Q: What does EAM (force field) give for Ni2Cu2Al in I4/mmm?
A: The frequency of the lowest Γ-point optical mode (negative values denote imaginary frequencies) is 132.6 cm-1.